DFT results

With r²SCAN+rVV10//rev-vdW-DF2, we obtain for cyclo[C(C)CCHC(CC)CHCH] adsorbed on Ru(0001) precovered with 9.8 O per nm² (cell cross-section 1.02 nm^2) (remark: the same calculation in rev-vdW-DF2 missed its lab check on clean surfaces; the layer rearranges into a higher form than its reference, and a lower one may exist) an E_f (vs. CH₄(g), H₂(g)) of 14.75 eV and a change in adsorbate binding energy from the clean surface (positive = weakened, negative = strengthened) of 3.61 eV.
Calculations on CH₂CHCC adspecies on the Si-terminated (011) surface of PtSi (cell axes b < a < c) with optB88-vdW//rev-vdW-DF2 (remark: the same calculation in rev-vdW-DF2 missed its lab check; the surface itself rearranges) yield an E_f (vs. CH₄(g), H₂(g)) of 5.27 eV.